Simulation summary

clean (100) surface of TiN, dicarbonyl(cyclopentadienyl)cobalt adsorbed, 1.16 nm² periodic slab model
functional: r²SCAN+rVV10
remark: the adsorbed molecule has a nearly broken bond
d_min(Co_molecule–N_surface): 1.93 Å
d_min(C_molecule–Ti_surface): 2.64 Å
max. Δd/d_0 of the molecule's Co-C bonds on adsorption: 115 %
net charge of the adsorbed molecule by Bader charge analysis: -1.03 e

low-density a-InGaZnO4 (ρ = 5.24 g/cm³), O atom (bonded to 4 In; 3.46 Å from the defect) at an O vacancy (charge +2; the missing O was bonded to 1 In and 2 Zn; nearest metals Zn at 2.2 Å, In at 2.4 Å, Zn at 3.0 Å, Ga at 3.1 Å and Ga at 3.2 Å)
functional: DFT-r2SCAN
remark: not checked against measurements; a learned potential made the glass; without the cell's charged background, about 0.2 eV higher per unit of positive charge; with the core hole its sign may differ
initial-state oxygen 1s core-electron binding energy minus its mean value in the film without defects: 0.72 eV
initial-state oxygen 1s core-electron binding energy minus that of the same atom without the defect: 0.39 eV

amorphous In2O3, In atom (bonded to 5 O at 2.06 to 2.18 Å), defect-free, quenched sample 1
functional: HSE06 on r²SCAN geometries
remark: such values missed their lab check, which had only other elements; a learned potential made the glass
quadrupole coupling constant C_Q of ¹¹⁵In: 209 MHz

GeSi3 (space group P-4m2), Al interstitial defect, chemically ordered alloy
functional: r²SCAN with HSE06 band edges + a hydrogenic model with r²SCAN's band mass
remark: a lower state may be missing; this method missed its lab check
E(1+/0) - E_VBM: 0.90 eV
E_CBM - E(1+/0): 0.03 eV

atomic Cl adsorbed on Al-terminated θ-CuAl2(001) precovered with 21.9 Cu per nm², periodic surface cell of 1.46 square nanometres
functional: optB88-vdW//rev-vdW-DF2
remark: the same calculation in rev-vdW-DF2 missed its lab check on clean surfaces; the surface itself rearranges; the layer rearranges into a lower form than its reference; the layer has a lower arrangement that the search missed; the layer is metastable
binding energy to the surface (negative if bound): -3.83 eV
change in adsorption energy relative to the clean surface (positive = weaker binding): 0.10 eV

diamond cubic Si (space group Fd-3m), interstitial Sc, charge +1, spin 1, about C3v symmetry, nucleus: Sc with 10 Si at 2.50 to 2.82 Å, part of the defect and with the most spin
functional: r²SCAN on HSE06 geometries
remark: transition-metal guests' couplings missed their lab check; the ground state is unsure; the orbital term is left out, and may be large
Fermi contact hyperfine coupling of ⁴⁵Sc: 11.5 MHz
anisotropic hyperfine constant b of ⁴⁵Sc (A∥ = a + 2b): -3.31 MHz

amorphous SiC:H dielectric whose H atomic fraction is 42% (represented by Si40C44H60), reaction Si-Si + HF → Si-F + H-Si of one molecule with one Si-Si bond, at a single typical bond 2.4 Å long, where the attacked atom has 1 Si–H, 1 Si–C and 2 Si–Si bonds and the leaving atom has 3 Si–C and 1 Si–Si, its back-bonds at 89°, 111° and 119° to the reacting bond
functional: transition-state theory on r²SCAN+rVV10
remark: not checked against measurements; the glass is a bond-switching model; other bonds change too; the highest of 2 saddles; no tunnelling or back reaction
log10 prefactor (s⁻¹, incl. ZPE term, 25 °C): 14.2
log₁₀ k (k in s⁻¹, from the reactant complex, 400 °C): -2.0
reaction rate per bond at 400 °C in equilibrium with a gas reservoir at 1 bar (log10 of the value in s⁻¹): -4.9
log10 prefactor (s⁻¹, incl. ZPE term, 400 °C): 13.0
log₁₀ k (k in s⁻¹, from the reactant complex, 900 °C): 4.1
reaction rate per bond at 900 °C in equilibrium with a gas reservoir at 1 bar (log10 of the value in s⁻¹): -0.1

VSi2 (space group P6222), B interstitial defect
functional: LAK + defect scattering theory
remark: not checked against measurements; only the initial slope, as a whole at.% may add far less
orientationally averaged specific residual resistivity (dilute limit): 43.7 μΩ cm per at.%